DFT results

Compound & System & Method & Remark & E_c,int from the path's maximum slope, forward direction [MV/cm] & Homogeneous-switching coercive field from the path's steepest slope, backward [MV/cm] \\
\hline
wurtzite Al0.67Sc0.33N with Ca on 8.33% of the cation sites and Ti on 8.33% of the cation sites & stress-free, one quasi-random Al24Sc16Ti4Ca4N48 cell, uniform polarization reversal through the layered hexagonal structure & DFT-PBEsol & the same calculation in r2SCAN+rVV10 missed its lab check; real films switch at far lower fields & 4.8 & 3.1 \\
cation-codoped polar orthorhombic Hf0.5Zr0.5O2 containing Zn (6.25% of cation sites) and W (6.25% of cation sites) & 0 GPa, one Hf14Zr14Zn2W2O64 quasirandom supercell, spatially uniform +P to −P switching, tetragonal pathway & r2SCAN+rVV10 & this method missed its lab check; real films switch at far lower fields & 7.7 & 11.4 \\
cation-codoped polar orthorhombic HfO2 containing Ba (3.12% of cation sites) and Ta (6.25% of cation sites) & zero stress, single Hf29Ta2BaO64 SQS cell, homogeneous polarization switching with polar and spacer layers interchanged & r2SCAN+rVV10 & this method missed its lab check; real films switch at far lower fields & 14.1 & 11.8 \\
Pca2₁ Hf0.5Zr0.5O2 with 3.12% Zn on cation sites, compensated by vacancies on 1.56% of O sites & biaxially strained (+2%) (111) film, single Zr16Hf15ZnO63 SQS, coherent polarization reversal by exchange of the polar and nonpolar spacer layers & r2SCAN+rVV10 & this method missed its lab check; another path to the same state is lower; real films switch at far lower fields & 13.1 & 11.6 \\
cation-codoped polar orthorhombic Hf0.5Zr0.5O2 containing Sc (9.38% of cation sites) and V (9.38% of cation sites) & σ = 0, Hf13Zr13Sc3V3O64 SQS (one configuration), homogeneous P reversal through Pbcm, O anions traversing the metal planes & DFT-PBEsol & the same calculation in r2SCAN+rVV10 missed its lab check; real films switch at far lower fields & 13.6 & 10.2 \\
cation-codoped polar orthorhombic HfO2 containing Mg (6.25% of cation sites) and W (6.25% of cation sites) & σ = 0, Hf28Mg2W2O64 SQS (one configuration), homogeneous P reversal through Pbcm, O anions traversing the metal planes & r2SCAN+rVV10 & this method missed its lab check; real films switch at far lower fields & 17.3 & 16.5 \\
wurtzite GaN co-doped with Zn (8.33% of cation sites) and Si (8.33% of cation sites) & biaxially strained (+2%) (0001) film, single Ga40Zn4Si4N48 SQS, coherent polarization reversal through the layered hexagonal phase & r2SCAN+rVV10 & this method missed its lab check; real films switch at far lower fields & 37.5 & 37.1 \\
indium-doped wurtzite Zn0.67Mg0.33O (4.17% of the cation sites) with 2.08% compensating cation vacancies & zero external stress, single Zn29Mg16In2O48 SQS cell, concerted ferroelectric switching via layered hexagonal geometry & DFT (LDA) & the same calculation in r2SCAN+rVV10 missed its lab check; real films switch at far lower fields & 8.8 & 7.2 \\
cation-codoped polar orthorhombic HfO2 containing Y (12.5% of cation sites) and W (6.25% of cation sites) & 0 GPa, one Hf26Y4W2O64 quasirandom supercell, spatially uniform +P to −P switching, tetragonal pathway & DFT (LDA) & the same calculation in r2SCAN+rVV10 missed its lab check; probably an upper bound; real films switch at far lower fields & 15.6 & 13.0 \\
polar orthorhombic ZrO2 (Pca2₁) with C on 1.56% of anion sites, charge-compensated by vacancies on 1.56% of O sites & zero stress, Zr32CO62 supercell, homogeneous switching via Pbcm with O atoms crossing the cation planes & DFT (LDA) & the same calculation in r2SCAN+rVV10 missed its lab check; real films switch at far lower fields & 16.1 & 16.1 \\
polar orthorhombic (Pca21) Hf0.5Zr0.5O2 with Ti on 12.5% of the cation sites & uniform cation-plane-crossing switching path through Pbcm (oxygen crosses), (111) film, ε_biax = -2%, one quasirandom Hf14Zr14Ti4O64 cell & r2SCAN+rVV10 & this method missed its lab check; real films switch at far lower fields & 12.6 & 12.3 \\
cation-codoped polar orthorhombic ZrO2 containing Sc (6.25% of cation sites) and Mo (3.12% of cation sites) & zero stress, single Zr29Sc2MoO64 SQS cell, homogeneous polarization switching with polar and spacer layers interchanged & DFT-r2SCAN & the same calculation in r2SCAN+rVV10 missed its lab check; another path to the same state is lower; real films switch at far lower fields & 11.4 & 10.0 \\
polar orthorhombic (Pca21) HfO2 with Ti on 6.25% of the cation sites & biaxially strained (-2%) (111) film, single Hf30Ti2O64 SQS, coherent polarization reversal through the tetragonal structure & DFT (LDA) & the same calculation in r2SCAN+rVV10 missed its lab check; real films switch at far lower fields & 15.7 & 12.7 \\
polar orthorhombic (Pca21) ZrO2 with Sr on 6.25% of the cation sites and Nb on 12.5% of the cation sites & stress-free, one quasi-random Zr26Nb4Sr2O64 cell, uniform polarization reversal through the tetragonal structure & DFT-PBEsol & the same calculation in r2SCAN+rVV10 missed its lab check; the tetragonal structure is distorted; real films switch at far lower fields & 7.5 & 12.9 \\
wurtzite AlN with Mg and Zr substituting for 12.5% and 12.5% of all cations, respectively, and confined to every second (0001) plane & stress-free Al36Mg6Zr6N48 supercell, coherent polarization reversal via the layered hexagonal structure & DFT (LDA) & the same calculation in r2SCAN+rVV10 missed its lab check; real films switch at far lower fields & 19.0 & 19.0 \\
Pca2₁ HfO2 with 6.25% Lu on cation sites, compensated by vacancies on 1.56% of O sites & biaxially strained (0%) (111) film, single Hf30Lu2O63 SQS, coherent polarization reversal by exchange of the polar and nonpolar spacer layers & DFT-PBEsol & the same calculation in r2SCAN+rVV10 missed its lab check; real films switch at far lower fields & 14.4 & 12.5 \\
wurtzite GaN co-doped with Ca (8.33% of cation sites) and Zr (8.33% of cation sites) & biaxially strained (0%) (0001) film, single Ga40Ca4Zr4N48 SQS, coherent polarization reversal through the layered hexagonal phase & r2SCAN+rVV10 & this method missed its lab check; real films switch at far lower fields & 34.9 & 34.0 \\
polar orthorhombic Hf0.5Zr0.5O2 (Pca2₁) with N on 3.12% of anion sites, charge-compensated by vacancies on 1.56% of O sites & uniform cation-plane-crossing switching path through Pbcm (oxygen crosses), (001) film, ε_biax = 0%, one quasirandom Hf16Zr16O61N2 cell & DFT-PBEsol & the same calculation in r2SCAN+rVV10 missed its lab check; real films switch at far lower fields & 18.4 & 17.7 \\
wurtzite AlN co-doped with Li (8.33% of cation sites) and P (8.33% of cation sites) & zero external stress, single Al40Li4P4N48 SQS cell, concerted ferroelectric switching via layered hexagonal geometry & DFT (LDA) & the same calculation in r2SCAN+rVV10 missed its lab check; real films switch at far lower fields & 19.4 & 18.6 \\
wz-ZnO with a cation-site Cd concentration of 8.33% & biaxially strained (-1%) (0001) film, single Zn44Cd4O48 SQS, coherent polarization reversal through the layered hexagonal phase & r2SCAN+rVV10 & this method missed its lab check; real films switch at far lower fields & 44.8 & 43.8 \\
polar orthorhombic Hf0.5Zr0.5O2 (space group Pca2_1) with 12.5% of the cations replaced by Y and 6.25% of the anions replaced by F & σ = 0, Hf14Zr14Y4O60F4 SQS (one configuration), homogeneous P reversal through Pbcm, O anions traversing the metal planes & r2SCAN+rVV10 & this method missed its lab check; real films switch at far lower fields & 15.5 & 14.9 \\
orthorhombic (oIII, Pca2_1) ZrO2 with 1.56% of its oxygen sites left vacant without charge compensation & biaxially strained (0%) (111) film, Zr32O63 cell, single-domain polarization reversal passing through the tetragonal phase & r2SCAN+rVV10 & this method missed its lab check; real films switch at far lower fields & 10.8 & 10.8 \\
polar orthorhombic (Pca21) Hf0.5Zr0.5O2 with Sn on 6.25% of the cation sites & (111) film at +2% biaxial strain, one quasi-random Hf15Zr15Sn2O64 cell, uniform polarization reversal with oxygen crossing the cation planes, through Pbcm & DFT-PBEsol & the same calculation in r2SCAN+rVV10 missed its lab check; real films switch at far lower fields & 15.7 & 16.5 \\
polar orthorhombic (Pca21) HfO2 with Sr on 6.25% of the cation sites and compensating vacancies on 3.12% of the O sites & (001) film at -2% biaxial strain, one quasi-random Hf30Sr2O62 cell, uniform polarization reversal through the tetragonal structure & DFT-r2SCAN & the same calculation in r2SCAN+rVV10 missed its lab check; the tetragonal structure is distorted; real films switch at far lower fields & 18.7 & 8.3 \\